[vdW-DF-cx] (001)-oriented FeCo4 surface (space group Immm), 18.9 Å thick film: work function = 4.09 eV
[rVV10] SnPbGe2Se4 (space group Pm): mean electron effective mass = 0.26 m_e
[DFT (LDA)] MgHgS2 (space group R3m), As dopant on a S site (As_S) (next to 1 Hg and 3 Mg), 1 out of 14 (remark: doubtful: it includes the strain energy of another functional's geometry): substitution energy = 3.17 eV
[DFT-PBEsol] cubic BaZrO3 (space group Pm-3m), Fe dopant on a Zr site (Fe_Zr), 1 out of 8: lattice constant a = 4.160 Å, mean distance from the doped site to its 6 nearest neighbours = 2.008 Å, change in volume per atom = -2.148 %
[DFT-r2SCAN] ZrS2 (space group P21/c): formation energy = -1.77 eV/atom; vs measured: ZrS2 (P-3m1): formation enthalpy -135.3 kcal/mol (298 K)
[DFT-r2SCAN] (11-20)-oriented BaGa4Sn surface (space group P3m1), 9.5 Å thick film (remark: doubtful: it includes the strain energy of another functional's geometry): surface energy = 0.53 J/m2
[DFT-PBE] (001)-oriented alpha-Bi2Pd surface (space group C2/m), 5.6 Å thick film: mean distance to the nearest neighbour = 2.810 Å, distance between the film's outermost nuclei = 3.356 Å, shortest distance between two atoms = 2.807 Å
[DFT-PBE] Cd4ZnS2Te3 (space group Cm), neutral S-on-Te antisite (next to 3 Cd and 1 Zn), 30-atom cell, from the pure elements: formation energy = -0.56 eV
[DFT-PBE] (001)-oriented tetragonal WSi2 surface, 15.6 Å thick film: work function = 4.51 eV; vs measured: WSi2 (I4/mmm): work function 4.62 eV
[optB88-vdW] Ga2Al2P3N (space group Fmm2): theoretical band gap = 1.18 eV
[r²SCAN+rVV10] Ca2Ti2O5S (space group Amm2): theoretical band gap = 2.33 eV
[DFT-PBE] ScNi4N5 (space group P4/mmm): theoretical band gap = 0.00 eV
[DFT-PBEsol] Pb3O4 (space group P42/mbc), neutral vacancy on the Pb sublattice (V_Pb) (3-fold site), 28-atom cell, O-rich growth conditions: formation energy = 2.06 eV
[AM05] SrMg2 (space group P63/mmc), neutral vacancy on the Sr sublattice (V_Sr), 36-atom cell, Mg-rich growth conditions (remark: doubtful: it includes the strain energy of another functional's geometry): formation energy = 1.27 eV
[DFT-PBE] zinc-blende AlN, neutral N self-interstitial (N_i), 54-atom cell, Al-rich growth conditions: formation energy = 7.78 eV
[DFT-PBEsol] Nb2C (space group P-3m1), (10-10) surface, 10.8 Å film: surface energy = 3.35 J/m2
[PBE0@PBE] (100)-oriented LaSi2TaO8 surface (space group I-4m2), 6.9 Å thick film: theoretical band gap = 5.84 eV
[DFT (LDA)] (11-20)-oriented ScGa3C3 surface (space group P-6m2), 6.9 Å thick film (remark: doubtful: it includes the strain energy of another functional's geometry): surface energy = 0.41 J/m2
[DFT-HSE06] In2SeS (space group P3m1), isolated sheet, 3-layer slab (remark: doubtful): ionization energy = 6.21 eV
[PBE+D3(BJ)] Ta2ZnS4 (space group P-3m1): volume = 16.8 Å³/atom
[HSE06@PBE] BiSb3S3Te3, neutral S antisite on the Te site (S_Te) (site 1 of 3) in a sheet, 20 atoms/cell (remark: doubtful): ionization energy = 5.95 eV
[PET-OMAD-S (machine-learned potential)] orthorhombic MgSiN2 (space group Pna21): volume = 10.7 Å³/atom
[SCAN] TiTaC2 (space group R-3m), Cl substituting for C, 1 in 14 (remark: doubtful: it includes the strain energy of another functional's geometry): substitution energy = 1.91 eV
[DFT-PBEsol] (11-20)-oriented TiW2 surface (space group P-3m1), 11.1 Å thick film: work function = 4.71 eV
[DFT (LDA)] fluorite-type PtAl2 (space group Fm-3m), neutral Al-on-Pt antisite, 48-atom cell: density of states within about 0.4 eV of the Fermi level = 0.369 states/eV per atom
[DFT-PBEsol] Nb, (110) surface slab, thickness ~12 Å, Mn replacing the outermost Nb atoms: net magnetic moment = 1.39 μB/atom
[SevenNet-l3i5 (machine-learned potential)] Sn4S5TeSe2 (space group Cm): bulk modulus = 30 GPa
[PBE+D3] Hg2SSe (space group P3m1), neutral S self-interstitial (S_i), 36-atom cell, μi = μi(pure element) (remark: doubtful: it includes the strain energy of another functional's geometry): formation energy = 0.53 eV
[PBE+D3(BJ)] TiMo3S4Te4 (space group P3m1), neutral vacancy on the Mo sublattice (V_Mo) (next to 3 S and 3 Te), 36 atoms/cell: mean outward shift of the defect site's first shell of neighbours = 0.004 Å, largest shift of a host atom = 0.219 Å
[DFT-r2SCAN] (001)-oriented scheelite-type HfGeO4 surface, 8.0 Å thick film: ionization energy = 7.85 eV
[PBE+D3(BJ)] YOI (space group P4/nmm): mean electronic relative permittivity = 4.919, long-wavelength refractive index (mean over directions) = 2.218, birefringence (extraordinary less ordinary index) = -0.184
[LAK] MgCdZnO3 (space group Imm2), neutral H at an interstitial site (H_i), 30-atom cell, μi = μi(pure element) (remark: doubtful: it includes the strain energy of another functional's geometry): formation energy = 0.90 eV